Calculated properties

When the (001) facet of aragonite (CaCO₃) (thickness t = 4.0 Å) is calculated with HSE06, the ionization potential is 6.58 eV. When the tetragonal zirconium tantalum silicide ZrTaSi(100) surface (space group #129) (thickness t = 7.6 Å) is calculated with PBEsol, the electronic density of states near the Fermi level (within about 0.2 eV) is 1.001 states/eV per atom.